{"formula": "Au8InSi2", "sg": "C2/m", "xc": "r²SCAN", "electrons per atom (filled shells, Au 5d)": 9.7, "band centre from the Fermi level (filled shells, Au 5d) [eV]": -4.81, "electrons per atom (filled shells, In 5s)": 1.4, "band centre from the Fermi level (filled shells, In 5s) [eV]": -6.04, "electrons per atom (filled shells, In 5p)": 2.4, "band centre from the Fermi level (filled shells, In 5p) [eV]": -3.59}
{"formula": "VRuB", "sg": "P-62m, no. 189", "xc": "r²SCAN", "electrons per atom (filled shells, V 3d)": 3.8, "band centre from the Fermi level (filled shells, V 3d) [eV]": -2.75, "electrons per atom (filled shells, Ru 4d)": 7.2, "band centre from the Fermi level (filled shells, Ru 4d) [eV]": -4.04, "electrons per atom (filled shells, B 2p)": 2.6, "band centre from the Fermi level (filled shells, B 2p) [eV]": -4.41}
{"formula": "MgRhSi", "sg": "Pnma", "xc": "r²SCAN", "electrons per atom (filled shells, Rh 4d)": 8.6, "band centre from the Fermi level (filled shells, Rh 4d) [eV]": -3.25, "electrons per atom (filled shells, Si 3p)": 3.2, "band centre from the Fermi level (filled shells, Si 3p) [eV]": -3.83}
{"formula": "C4H20N4O6P2Zn", "sg": "P21/c", "xc": "r2SCAN+rVV10", "electrons per atom (filled shells, N 2p)": 4.0, "band centre from the valence band top (filled shells, N 2p) [eV]": -5.20, "electrons per atom (filled shells, H 1s)": 0.5, "band centre from the valence band top (filled shells, H 1s) [eV]": -6.16, "electrons per atom (filled shells, Zn 3d)": 10, "band centre from the valence band top (filled shells, Zn 3d) [eV]": -4.43}